Calculated properties

| compound | space group | system | method | remark | result | lab value |
|---|---|---|---|---|---|---|
| polar orthorhombic HfO₂ | #29 | lead incorporated on the hafnium sublattice (Pb(Hf)), 1 out of 8 | DFT-r2SCAN | - | length of lattice vector a 5.283 Å; unit-cell parameter b 5.054 Å; c-axis lattice parameter 5.093 Å; average bond length at the dopant site (7 nearest neighbors) 2.225 Å; relative change in volume per atom 1.834 % | - |
| CrNi₅Zn₄(110) | #123 | 5.5 Å slab | r2SCAN+rVV10 | - | computed bandgap 0.00 eV | - |
| L12 Ni3Ge | Pm-3m | Co substituting for Ge, 1 in 8 | AM05 | doubtful: it includes the strain energy of another functional's geometry | energy of substitution 2.11 eV | - |
| ScOCl | #59 | 2D sheet, 3L | SevenNet-l3i5+D3(BJ) (machine-learned potential) | - | cleaving energy 0.22 J/m2 | - |
| BaAu₂P₄(100) | #70 | 4.9 Å slab | DFT-r2SCAN | - | computed E_g (direct) 0.609 eV | - |
| tetragonal Ba₂CaReO₆ | - | tantalum incorporated on the rhenium sublattice (Ta(Re)), 1 out of 4 | DFT-PBEsol | doubtful | energy of substitution -4.65 eV | - |
| fcc Ni | - | magnesium at a substitutional site (Mg(Ni)), 1 out of 27 | DFT-HSE06 | doubtful | energy of substitution -2.13 eV | - |
| SrSnO₃ | #74 | sulfur incorporated on the oxygen sublattice (S(O)) (3-fold site), dopant: S, 16.7% | DFT-HSE06 | - | computed maximum bandgap in the neighbourhood of the Fermi energy 2.177 eV; computed E_LUMO − E_HOMO 2.177 eV | undoped SrSnO3 (Pnma): band gap = 4.0 eV (approximate value) |
| ordered WS₁.₅Se₀.₅ | #156 | - | HSE06@PBE | - | computed maximum bandgap in the neighbourhood of the Fermi energy 1.378 eV; computed E_LUMO − E_HOMO 1.378 eV | - |
| ordered Sn₀.₅Ge₀.₅Si₂N₄ | #6 | gallium incorporated on the silicon sublattice (Ga(Si)) (site 3 of 4), 1 out of 8 | DFT-PBEsol | - | energy of substitution 3.70 eV | - |
| Co₅CuAl₆(010) | #65 | 18.2 Å slab | DFT (LDA) | - | N(E) within ~0.2 eV of E_F 0.583 states/eV per atom; maximum atom-resolved spin moment 0.001 μB | - |
| Ti₂W₅C₃N₄ | #156 | phosphorus incorporated on the nitrogen sublattice (P(N)) (site 2 of 4), dopant: P, 8.33% | r2SCAN+SOC | - | N(E) within ~0.4 eV of E_F 0.354 states/eV per atom | - |
| LiPVO4F | P-1 | Ge substituting for P, 1 in 4 | DFT-HSE06 | - | computed E_LUMO − E_HOMO 2.141 eV; net spin magnetic moment per cell 7 μB; maximum atom-resolved spin moment 1.648 μB | - |
| Mg14CrGa | P-6m2 | neutral Cr-on-Mg antisite (next to 1 Cr, 1 Ga and 10 Mg), 32-atom cell | v2-sregTM | - | N(E) within ~0.4 eV of E_F 0.413 states/eV per atom; DOS spin polarization near E_F -7.85 %; net spin magnetic moment per cell 12.09 μB; maximum atom-resolved spin moment 3.830 μB | - |
| HfRhSi | - | (100) slab, ca. 13 Å thick, outermost hafnium exchanged for zirconium | DFT-PBEsol | - | ⟨d_NN⟩ 2.491 Å; vertical height h between the lowest and highest atoms 12.31 Å; distance from a substituted site to the nearest host atom in the film 2.596 Å | - |
| AgAuAl₂O₄ | #12 | - | SevenNet-l3i5 (machine-learned potential) | - | S-wave velocity of the polycrystalline material 2.856 km s⁻¹; Debye temperature from elastic constants 422.1 K | - |
| akimotoite (MgSiO₃) | - | iridium incorporated on the silicon sublattice (Ir(Si)), 1 out of 14 | r2SCAN-L | doubtful: it includes the strain energy of another functional's geometry | energy of substitution 7.09 eV | - |
| Sc₂RhZn(110) | #225 | 11.5 Å slab | DFT-HSE06 | - | E_vac − E_F 3.70 eV | - |
| Mg2Rh3Ge2 | R-3m | neutral Ge-on-Rh antisite (14-fold site), 28-atom cell, from the pure elements | MACE-MPA-0 (machine-learned potential) | - | formation enthalpy 1.80 eV | - |
| Ta₃Nb₂Mo₂P₇ | #156 | neutral phosphorus vacancy defect (Vac(P)) (site 6 of 7), pure-element reservoirs, 42-atom supercell | vdW-DF3-opt1 | doubtful: it includes the strain energy of another functional's geometry | formation enthalpy 4.42 eV | - |
| ordered GaSe₀.₃₇₅S₀.₆₂₅ | #1 | arsenic incorporated on the selenium sublattice (As(Se)) (site 1 of 3), 1 out of 6 | PET-OMat-S+D3(BJ) (machine-learned potential) | - | energy of substitution 1.57 eV | - |
| CsK2Br3 | P-3m1 | neutral Br vacancy (next to 3 Cs and 3 K), 24-atom cell | HISS | - | computed maximum bandgap in the neighbourhood of the Fermi energy 4.766 eV; computed E_LUMO − E_HOMO 0.360 eV; net spin magnetic moment per cell 1 μB; maximum atom-resolved spin moment 0.028 μB | - |
| Sc₃Zn₄Al₂(110) | #12 | 7.7 Å slab | TM | - | E_vac − E_F 4.11 eV | - |
| Co₃PtNi₃(0001) | #176 | 4.1 Å slab | DFT-HSE06 | - | net magnetic moment μ 1.38 Bohr magnetons per atom | - |